Calculated properties

LaIrTe (F-43m) by r2SCAN → average volume per atom 25.8 Å³ per atom